Calculations on tetragonal Ti₂Nb₂MoNi in P4mm, no. 99 with HSE06 (remark: doubtful: it includes the strain energy of another functional's geometry) yield a formation enthalpy of -0.1 eV atom⁻¹.